Calculated properties

r²SCAN+rVV10 gives the band of the W-F stretch of F bonded to W (mixed with the W-O stretch of OH bonded to Ga and W; skeletal bend at W bonded to five F and two O; the 3rd highest in wavenumber of 3 such; one mode per cell) at the reacting site before the step O-WF5* + H2O → O-WF4(OH)* + HF (earlier: WF6 binds at O-H and loses F as HF) on amorphous InGaZnO4 with a surface OH density of 6.9 nm⁻² (1.2 nm² cell) (remark: not checked against measurements; one small patch, and a learned potential made the glass) an IR intensity per cell from the dynamic dipole normal to the surface of 1.3 km/mol.
rev-vdW-DF2 predicts that the band of the antisymmetric Si-Cl stretch of Cl bonded to Si (the lower in wavenumber of 2 such; one mode per cell) at the reacting site after the step O-H* + SiCl4 → O-SiCl3* + HCl on amorphous SiO2 with a surface OH density of 4.1 nm⁻² (1.5 nm² cell) (remark: not checked against measurements; one small patch, and a learned potential made the glass; the product may have lower forms) has an IR intensity per cell from the dynamic dipole normal to the surface of 57 km/mol.
rev-vdW-DF2 predicts that the band of the antisymmetric deformation of GeH3 bonded to Si (mixed with the antisymmetric deformation of GeH3 bonded to Ge; 2 modes per cell) at the reacting site after the step Ge2H6(g) → GeH3* + GeH3* (at two bonded surface atoms (bare Si and bare Ge)) on Si(110) slab with H atoms on the remaining surface sites (1.3 nm² cell) (remark: not checked against measurements; the product may have lower forms) has an IR intensity per cell from the dynamic dipole normal to the surface of 2.7 km/mol.
GGA-PBEsol gives the band of the symmetric N-C stretch of CH3 bonded to N (mixed with the rock of CH3 bonded to N; one mode per cell) at the reacting site after the step SiMe3(NMe2) → SiMe3* + NMe2* on bare (10-10) surface of GaN (1.0 nm² cell) (remark: not checked against measurements; the product may have lower forms) an IR intensity per cell from the dynamic dipole normal to the surface of 9.3 km/mol.
r²SCAN+rVV10 predicts that the band of the rock of CH3 bonded to C (mixed with the bend of CH bonded to two C and N; C-C stretch of CH3 bonded to C; the 2nd highest in wavenumber of 8 such; 4 modes per cell) at the reacting site after the step SiH3(NiPr2) → SiH3* + NiPr2* on clean Mo(110) (1.1 nm² cell) (remark: not checked against measurements; the product may have lower forms) has an IR intensity per cell from the dynamic dipole normal to the surface of 0.1 km/mol.
rev-vdW-DF2 predicts that the band of the skeletal bend at CH bonded to two C and Rh (mixed with the antisymmetric Rh-C stretch of CH bonded to two C and Rh; Rh-C stretch of CH bonded to two C and Rh; the 3rd highest in wavenumber of 3 such; one mode per cell) at the reacting site before the step C5H5* + H* → CpH (earlier: CpH dissociates at a bond to H) on clean Rh(111) (1.0 nm² cell) (remark: not checked against measurements) has an IR intensity per cell from the dynamic dipole normal to the surface of 0.0 km/mol.
r²SCAN+rVV10 gives the band of the C-H stretch of CH bonded to two C and Pt (2 modes per cell) at the reacting site after the step Pt(MeCp)Me3 → C9H15Pt* + H* (Pt(MeCp)Me3 dissociates at a C-H bond of the ring's methyl) on clean Ir(111) (1.0 nm² cell) (remark: not checked against measurements; the product may have lower forms) an IR intensity per cell from the dynamic dipole normal to the surface of 0.2 km/mol.
rev-vdW-DF2 gives the band of the Si-N stretch of NH2 bonded to Si (mixed with the motion of the slab's own bonds; 7 modes per cell) at the reacting site before the step N-H* + MoCl5 → N-MoCl4* + HCl on β-Si3N4(0001) with 6.0 NH2/nm² and 6.0 NH/nm² (1.5 nm² cell) (remark: not checked against measurements) an IR intensity per cell from the dynamic dipole normal to the surface of 140 km/mol.
rev-vdW-DF2 gives the band of the antisymmetric deformation of CH3 bonded to Si (the higher in wavenumber of 2 such; one mode per cell) at the reacting site after the step SiMe3Cl → SiMe3* + Cl* on clean α-Al2O3(0001) surface (1.4 nm² cell) (remark: not checked against measurements; other bonds also changed, which the equation doesn't show; the product may have lower forms) an IR intensity per cell from the dynamic dipole normal to the surface of 1.5 km/mol.
GGA-PBEsol predicts that the band of the rock of CH3 bonded to C (mixed with the antisymmetric N-C stretch of CH bonded to two C and N; the highest in wavenumber of 5 such; 2 modes per cell) at the reacting site after the step SiH3(NiPr2) → SiH3* + NiPr2* on bare Ru(0001) (1.0 nm² cell) (remark: not checked against measurements; the product may have lower forms) has an IR intensity per cell from the dynamic dipole normal to the surface of 2.7 km/mol.
GGA-PBEsol gives the band of the Hf-N stretch of N bonded to two C and Hf (mixed with the torsion of CH3 bonded to N; one mode per cell) at the reacting site after the step SiMe2(NMe2)2 → SiMe2(NMe2)* + NMe2* on (-111)-oriented monoclinic HfO2 with a bare surface (1.3 nm² cell) (remark: not checked against measurements; the product may have lower forms; less sure, as it couples to atoms that were held) an IR intensity per cell from the dynamic dipole normal to the surface of 3.0 km/mol.
GGA-PBEsol gives the band of the antisymmetric C-H stretch of CH3 bonded to N (the higher in wavenumber of 2 such; 3 modes per cell) at the reacting site after the step O-H* + Hf(NMe2)4 → O-Hf(NMe2)3* + HNMe2 on Si0.5Ge0.5(100) dimer row with OH on Si and H on Ge in every dimer, alternating side to side (1.2 nm² cell) (remark: not checked against measurements; one random arrangement of the alloy; the product may have lower forms) an IR intensity per cell from the dynamic dipole normal to the surface of 3.7 km/mol.